First-principles data

According to PBEsol on HSE06 geometries, the C(Si)-Cᵢ complex in 4H-SiC (4H polytype, charge -1, spin 1/2, on the quasi-cubic site of Si, about Cs symmetry, nucleus: C with 3 C at 1.43 to 1.54 Å, part of the defect and with the most spin) has an A_iso(¹³C) of 53.5 MHz, a dipolar part of the ¹³C hyperfine interaction, (A∥ − A_iso)/2 of 49.9 MHz and a N↑ − N↓ in the atom's Voronoi cell of 0.470 electrons.
At the PBEsol on HSE06 geometries level, the point defect Au(C) in cubic diamond (C) (charge 0, spin 3/2, about Td symmetry, nucleus: C with 4 C at 1.54 to 1.56 Å, 2.96 Å from the atom with the most spin, mean of 12 alike) shows an A_iso(¹³C) of 3.49 MHz, a dipolar part of the ¹³C hyperfine interaction, (A∥ − A_iso)/2 of -0.38 MHz and a N↑ − N↓ in the atom's Voronoi cell of 0.016 electrons.